Computed values

Task: estimate the DFT-r2SCAN result for Ru2CoPtAl4 in Cmmm.
Answer: lattice constant a 5.958 Å, lattice constant b 11.70 Å and lattice constant c 3.006 Å

Q: What does MS1 give for a Hf3Te(110) slab in I-4 (7.9 Å film)?
A: The density of states within about 0.2 eV of the Fermi level is 0.850 states/eV per atom.

Task: estimate the SCAN+rVV10 result for perovskite yttrium scandate (remark: doubtful: it includes the strain energy of another functional's geometry).
Answer: formation energy -3.99 eV per atom

Task: estimate the DFT-HSE06 result for a thin (100)-oriented layer of Ba2MgAsSb (about 10 Å thick (on the ordered crystal's own axes), with Ca for the outermost Ba).
Answer: calculated smallest direct gap 1.387 eV

Q: What does DFT-r2SCAN give for an ordered Ta0.375Nb0.625(110) slab in P4/mmm (6.9 Å film)?
A: The surface energy is 2.33 J/m².

Task: estimate the DFT-HSE06 result for a barium chromate(001) slab in Cmcm (11.9 Å film).
Answer: calculated smallest direct gap 4.046 eV
Experimentally, bulk BaCrO4 (Pnma) has a band gap of 2.63 eV.

Task: estimate the DFT-HSE06 result for Cr incorporated on the Si sublattice (CrSi) in magnesium metasilicate post-perovskite in Cmcm (1 in 12).
Answer: calculated widest gap near the Fermi level 2.664 eV, calculated gap between filled and empty levels 2.664 eV, net spin moment of the cell 2 μB and largest spin moment on one atom 1.800 μB
Measurements on undoped MgSiO3 (enstatite, Pbca) find a band gap of 8.8 eV (300 K, normal-incidence specular reflectance).

Task: estimate the DFT-PBEsol result for neutral antisite Ba on the Ag sublattice (BaAg) (site 2 of 3) in Ba2Ag4Sn3Bi in P-4m2 (30-atom cell).
Answer: density of states within about 0.4 eV of the Fermi level 0.455 states/eV per atom

Task: estimate the DFT-HSE06 result for the (100) surface of V10Mn in C2/m (13.7 Å film) (remark: doubtful: it includes the strain energy of another functional's geometry).
Answer: surface energy 2.96 J/m²

Task: estimate the DFT-PBEsol result for Ta2Co3 in Fdd2.
Answer: density of states within about 0.4 eV of the Fermi level 0.891 states/eV per atom

Q: What does DFT-r2SCAN give for Pd8SnAs2 in P-1?
A: The lattice constant a is 4.806 Å, the lattice constant b is 5.713 Å, the lattice constant c is 7.258 Å, the density is 10.67 g/cm³, the mean distance to the nearest neighbour is 2.513 Å and the shortest distance between two atoms is 2.438 Å.

Q: What does DFT-PBEsol give for a thin (010)-oriented layer of ordered Mg0.5Cd0.5S (about 13 Å thick, with Zn for the outermost Mg)?
A: The calculated band gap is 0.21 eV.

Task: estimate the DFT-HSE06 result for a neutral Al vacancy in BaZnAlSi2 in I-4m2 (25-atom cell).
Answer: density of states within about 0.4 eV of the Fermi level 0.242 states/eV per atom

Task: estimate the PET-OMat-S (machine-learned potential) result for a neutral C-site vacancy (VC) (next to 2 Hf and 4 Nb) in HfNb5C4 in P-1 (30-atom cell, from the pure elements).
Answer: formation energy 1.51 eV

Q: What does r2SCAN+D3(BJ) give for Al incorporated on the Ti sublattice (AlTi) in CdI2-type titanium ditelluride (1 in 9)?
A: The substitution energy is 1.74 eV.

Q: What does DFT-PBEsol give for Zn substituting for In in Y3Ru2In in P4/mmm (1 in 4)?
A: The density of states within about 0.4 eV of the Fermi level is 0.566 states/eV per atom.